| Crystal | Symmetry | System | Theory | Remark | Result |
|---|---|---|---|---|---|
| (100)-oriented Cs$_{2}$MgSnTe$_{4}$ surface | I$\bar{4}$2m | 9.0-Å-thick slab | PET-MAD-S 1.6+D3(BJ) (machine-learned potential) | - | surface energy 0.28 J m⁻² |
| ordered Cs$_{0.5}$Na$_{0.5}$C | Pbcm | neutral interstitial H atom, 32-atom simulation cell, with respect to the elemental phases | optB86b-vdW | doubtful: it includes the strain energy of another functional's geometry | defect formation energy 1.51 eV |
| In3O4 | I41/amd | Zn substituting for In (4-fold site), 1 in 12 | DFT-r2SCAN | - | energy of substitution -0.83 eV |
| (10$\bar{1}$0)-oriented molybdenum hemicarbide surface | P$\bar{3}$1m | 9.0-Å-thick slab | r²SCAN+SOC | doubtful: it includes the strain energy of another functional's geometry | surface energy 3.18 J m⁻² |
| Mg$_{3}$AuAg$_{2}$ | - | film with its surfaces parallel to the (101) planes, approximately 9 Å thick, {310} in cubic notation, with cadmium replacing the outermost silver | DFT-PBEsol | - | density of electronic states g(E) within roughly 0.2 eV on either side of the Fermi level 0.398 states/eV per atom |
| BaInCrF$_{6}$ | P3m1 | Hg incorporated on the In sublattice, 1 out of 6 | DFT-r2SCAN | doubtful: the cells may be in different spin or electronic states, so their differences needn't come from the stated change | total magnetic moment per cell 17 μB |
| EuHg3 | - | (0001) film, about 8 Å thick | DFT-HSE06 | not the ground state | magnetic moment per atom 1.97 Bohr magnetons per atom |
| BaIrGa2 | R-3m | - | DFT-HSE06 | - | density of electronic states g(E) within roughly 0.2 eV on either side of the Fermi level 0.538 states/eV per atom; mean magnitude of the group velocity on the Fermi surface 5.918 10⁵ m/s |
| ordered Cd$_{0.5}$Hg$_{0.5}$S | Pna2$_{1}$ | Au incorporated on the Hg sublattice, 1 out of 8 | DFT-HSE06 | - | computed energy separation between the highest filled and lowest empty states 0.000 eV |
| Hf$_{4}$ZrC$_{4}$N | R3m | Ti incorporated on the Zr sublattice, 1 out of 4 | BEEF-vdW | - | density of electronic states g(E) within roughly 0.4 eV on either side of the Fermi level 0.163 states/eV per atom |
| ordered Zr$_{0.5}$Ti$_{0.5}$Se$_{2}$ | P2/m | Zn incorporated on the Ti sublattice, 1 out of 4 | DFT-HSE06 | - | density of electronic states g(E) within roughly 0.4 eV on either side of the Fermi level 0.306 states/eV per atom |
| GdLa$_{2}$O$_{3}$ | P$\bar{3}$m1 | - | DFT-HSE06 | - | magnetic moment per atom 1.17 Bohr magnetons per atom |
| (110)-oriented Ta$_{2}$Nb$_{5}$ surface | I4/mmm | 11.6-Å-thick slab | DFT-PBEsol | - | electron work function 4.69 eV |
| Mo8Ru | I4/mmm | (110) surface, 13.2 Å film | r²SCAN+SOC | - | electron work function 4.79 eV |
| Zr$_{5}$Ge$_{3}$ | P6$_{3}$/mcm | - | DFT-PBEsol | - | density of electronic states g(E) within roughly 0.4 eV on either side of the Fermi level 0.535 states/eV per atom |
| Sc$_{8}$C$_{3}$N | R$\bar{3}$m | - | DFT-PBEsol | - | density of electronic states g(E) within roughly 0.4 eV on either side of the Fermi level 0.735 states/eV per atom |
| ordered AgCd$_{0.5}$Zn$_{1.5}$GaS$_{4}$ | P1 | - | DD-r²SCANH | - | computed largest energy gap near the Fermi level 3.113 eV; computed energy separation between the highest filled and lowest empty states 3.113 eV |
| tantalum(IV) selenide | Cmce | - | rev-vdW-DF2 | doubtful: it includes the strain energy of another functional's geometry | formation enthalpy -0.80 eV per atom |
| ScPtIn2 | I4/mmm | (100) surface, 6.7 Å film | r²SCAN+SOC | - | electron work function 4.13 eV |
| YAgIn$_{5}$ | P4/mmm | - | vdW-DF-cx | - | density of electronic states g(E) within roughly 0.4 eV on either side of the Fermi level 0.423 states/eV per atom |
| ordered Hf$_{0.5}$Ti$_{0.5}$WO$_{4}$ | Cm | - | DFT-HSE06 | doubtful: it includes the strain energy of another functional's geometry | excess enthalpy over a mechanical mixture of C2/m HfWO$_{4}$ and C2/m TiWO$_{4}$ 11.29 meV per atom |
| Bi$_{2}$AsS | R$\bar{3}$m | - | PET-OMat-S (machine-learned potential) | without LO-TO splitting | highest Γ-point phonon frequency 180 cm^-1 |
| hexagonal Mn$_{3}$Sn | P6$_{3}$/mmc | Si incorporated on the Sn sublattice, 1 out of 6 | DFT-PBEsol | - | energy of substitution -0.95 eV |
| In4Ga2As3Sb3 | P3m1 | neutral Sb vacancy (site 2 of 3), 36-atom cell | mBEEF | doubtful | total magnetic moment per cell 0.333 μB; max. atomic spin moment m$_{s}$ 0.031 μB |